Si3Ge in the P-4m2 structure with 4.17% Sn occupancy of the Si sublattice (1.5×10²¹ cm⁻³), ordered alloy, periodic array of neutral dopants, site beside 2 Si and 2 Ge, at the undoped r2SCAN lattice, site symmetry mm2, no spin-orbit coupling; TASK on r²SCAN geometries (remark: not checked against measurements; another form is close in energy, and other methods may prefer it); calculated E_LUMO − E_HOMO of the doped cell over the sampled k-points: 0.680 eV
Ti-substituted β-Ga2O3 (C2/m, Ti on Ga sites, Ti/(Ti+Ga) = 8.33 at.%, 3.2×10²¹ cm⁻³), periodic array of neutral dopants, site beside 6 O, at the undoped r2SCAN lattice, no spin-orbit coupling; HSE06 on r²SCAN geometries (remark: not checked against measurements; other states lie between the host-like edges); calculated E_LUMO − E_HOMO of the doped cell over the sampled k-points: 1.380 eV
4H-SiC (P63mc) at a substitutional Sn doping level of 7.6×10²⁰/cm³ (1.56% of C lattice sites), periodic array of neutral dopants, site beside 4 Si (hexagonal), at the undoped r2SCAN lattice, site symmetry 3m, no spin-orbit coupling; LAK on r²SCAN geometries (remark: not checked against measurements; another form is close in energy, and other methods may prefer it; other states lie between the host-like edges); calculated E_LUMO − E_HOMO of the doped cell over the sampled k-points: 1.735 eV
tin-doped 4H-SiC (P6_3mc) containing 1.0×10²¹ cm⁻³ of substitutional Sn_C (2.08% of that sublattice), periodic array of neutral dopants, site beside 4 Si (hexagonal), at the undoped r2SCAN lattice, site symmetry 3m, no spin-orbit coupling; LAK on r²SCAN geometries (remark: not checked against measurements; another form is close in energy, and other methods may prefer it); calculated E_LUMO − E_HOMO of the doped cell over the sampled k-points: 1.844 eV
cubic In2O3 (Ia-3) doped with 1.9×10²¹ cm⁻³ Ta (6.25% of the In sites), periodic array of neutral dopants, site beside 6 O, at the undoped r2SCAN lattice, site symmetry 2, no spin-orbit coupling; TASK on r²SCAN geometries (remark: not checked against measurements; another form is close in energy, and other methods may prefer it; a negative gap means that bands overlap; its carriers just fill a band of the ordered array, and might be free in a random alloy); calculated E_LUMO − E_HOMO of the doped cell over the sampled k-points: -0.044 eV
Sn-substituted 3C-SiC (F-43m, 0.926% of the C sublattice, dopant concentration 4.5×10²⁰ cm⁻³), periodic array of neutral dopants, at the undoped r2SCAN lattice, no spin-orbit coupling; TASK on r²SCAN geometries (remark: not checked against measurements; other states lie between the host-like edges); calculated E_LUMO − E_HOMO of the doped cell over the sampled k-points: 1.059 eV
carbon-doped SiGe (F-43m) with a dopant concentration of 3.7×10²⁰ atoms/cm³ (1.56% of the silicon replaced), ordered alloy, periodic array of neutral dopants, at the undoped r2SCAN lattice, no spin-orbit coupling; LAK on r²SCAN geometries (remark: not checked against measurements; other states lie between the host-like edges); calculated E_LUMO − E_HOMO of the doped cell over the sampled k-points: 0.947 eV
2H-MoTe2 (P63/mmc) substitutionally doped with rhenium to 5.4×10²⁰ cm⁻³ (4.17% of the molybdenum sites), bulk layered crystal, periodic array of neutral dopants, at the undoped r2SCAN+rVV10 lattice, site symmetry mm2, no spin-orbit coupling; r²SCAN on r²SCAN+rVV10 geometries (remark: not checked against measurements; another form is close in energy, and other methods may prefer it; other states lie between the host-like edges); calculated E_LUMO − E_HOMO of the doped cell over the sampled k-points: 0.294 eV
Si:N (Fd-3m, [N] = 3.9×10²⁰ cm⁻³, 0.781% of Si sites), periodic array of neutral dopants, at the undoped r2SCAN lattice, site symmetry 3m, no spin-orbit coupling; TASK on r²SCAN geometries (remark: not checked against measurements; another form is close in energy, and other methods may prefer it); calculated E_LUMO − E_HOMO of the doped cell over the sampled k-points: 0.633 eV
Ge (Fd-3m) with Si on 0.463% of the Ge sites (2.0×10²⁰ cm⁻³), periodic array of neutral dopants, at the undoped r2SCAN lattice, no spin-orbit coupling, conduction band edge taken at L; r2SCAN (remark: not checked against measurements; other states lie between the host-like edges); calculated E_LUMO − E_HOMO of the doped cell over the sampled k-points: 0.396 eV
Ge:Sn (Fd-3m, [Sn] = 3.4×10²⁰ cm⁻³, 0.781% of Ge sites), periodic array of neutral dopants, at the undoped r2SCAN lattice, no spin-orbit coupling, conduction band edge taken at L; HSE06 on r²SCAN geometries (remark: not checked against measurements; other states lie between the host-like edges); calculated E_LUMO − E_HOMO of the doped cell over the sampled k-points: 0.683 eV
β-Ga2O3 (C2/m) with Mo on 8.33% of the Ga sites (3.2×10²¹ cm⁻³), periodic array of neutral dopants, site beside 6 O, at the undoped r2SCAN lattice, no spin-orbit coupling; LAK on r²SCAN geometries (remark: not checked against measurements; other states lie between the host-like edges); calculated E_LUMO − E_HOMO of the doped cell over the sampled k-points: 0.810 eV
SnO2 (P42/mnm) with a substitutional niobium concentration of 1.7×10²¹ cm⁻³ (6.25% of the tin positions), periodic array of neutral dopants, at the undoped r2SCAN lattice, no spin-orbit coupling; HSE06 on r²SCAN geometries (remark: not checked against measurements; other states lie between the host-like edges); calculated E_LUMO − E_HOMO of the doped cell over the sampled k-points: 0.055 eV
Si:C (Fd-3m, [C] = 9.2×10²⁰ cm⁻³, 1.85% of Si sites), periodic array of neutral dopants, at the undoped r2SCAN lattice, no spin-orbit coupling; TASK on r²SCAN geometries (remark: not checked against measurements; other states lie between the host-like edges); calculated E_LUMO − E_HOMO of the doped cell over the sampled k-points: 0.728 eV
Mo-substituted β-Ga2O3 (C2/m, Mo on Ga sites, Mo/(Mo+Ga) = 4.17 at.%, 1.6×10²¹ cm⁻³), periodic array of neutral dopants, site beside 6 O, at the undoped r2SCAN lattice, no spin-orbit coupling; LAK on r²SCAN geometries (remark: not checked against measurements; other states lie between the host-like edges); calculated E_LUMO − E_HOMO of the doped cell over the sampled k-points: 0.722 eV